Au (Fm-3m), at 4 GPa by r²SCAN → mean density of states in a window of roughly ±0.2 eV centred on EF 0.261 states/eV per atom, mean magnitude of the group velocity on the Fermi surface 14.46 10⁵ m/s, free-carrier plasma energy averaged over all directions 9.367 eV, (ρλ)_avg over directions 8.221 10⁻¹⁶ Ω m²; vs experiment: Au (Fm-3m) at ambient pressure: plasma energy = 8.89 eV (Drude fit to optical data)